Crystal; Theory; Remark; Adsorbate Hf–N bond length [Å]; Adsorbate N–H bond length [Å]
Hf(NH2)(HF)F adsorbed on Hf/N-terminated HfN(100); rev-vdW-DF2; "the program warned about an electronic state; some starts fell apart, so it may be short-lived"; 2.15; 1.03